r2SCAN gives copper substituting for magnesium (Cu_{Mg}) in Ca₄MgAu (F4̄3m) (sublattice concentration 1/4) a substitution energy of 0.68 eV.
HSE06 predicts that Sn substituting for Sb (5-fold site) in CuTi2Sb3 (P-4m2) (1 in 12) has a substitution energy of 0.75 eV.
PBEsol predicts that arsenic substituting for antimony (As_{Sb}) in LaYSbBi (R3m) (sublattice concentration 1/7) has a substitution energy of -0.48 eV.
optB88-vdW predicts that silver substituting for magnesium (Ag_{Mg}) in CaMg₂Ir (Cmcm) (sublattice concentration 1/16) (remark: doubtful: it includes the strain energy of another functional's geometry) has a substitution energy of 0.46 eV.
vdW-DF3-opt1 gives tungsten substituting for hafnium (W_{Hf}) in Hf₆Zr₂N (Fm3̄m) (sublattice concentration 1/24) (remark: doubtful: it includes the strain energy of another functional's geometry) a substitution energy of 1.11 eV.
r²SCAN+D3(BJ)-ATM predicts that fluorine substituting for sulfur (F_{S}) (site 2 of 6) in Hg₂Zn₅S₆Te (R3m) (sublattice concentration 1/18) (remark: doubtful: it includes the strain energy of another functional's geometry) has a substitution energy of -0.78 eV.
AM05 gives lead substituting for niobium (Pb_{Nb}) (5-fold site) in Ba₂Nb₅O₉ (P4/mmm) (sublattice concentration 1/10) (remark: doubtful: it includes the strain energy of another functional's geometry) a substitution energy of 5.44 eV.
r2SCAN gives iridium substituting for ruthenium (Ir_{Ru}) in HfRuCo₂B (P2/m) (sublattice concentration 1/6) a substitution energy of -0.15 eV.
r²SCAN-L gives sodium substituting for zirconium (Na_{Zr}) in Hf₃Zr₃FeBi₂ (P31m) (sublattice concentration 1/9) (remark: doubtful: it includes the strain energy of another functional's geometry) a substitution energy of 1.03 eV.
PET-OMat-S (machine-learned potential) predicts that aluminum substituting for platinum (Al_{Pt}) in L12 Pt₃Sn (sublattice concentration 1/24) has a substitution energy of -0.74 eV.
HSE06 predicts that Al substituting for Cd in CdCN2 (R-3m) (1 in 8) has a substitution energy of -0.73 eV.
PET-OMat-S (machine-learned potential) gives rhodium substituting for iridium (Rh_{Ir}) in Y₂Ir₃Zn (R3̄m) (sublattice concentration 1/12) a substitution energy of -0.01 eV.